We ran HSE06+D3 on YTi6S13Cl in R3 and found that its cell volume per atom is 20.9 Å³ per atom.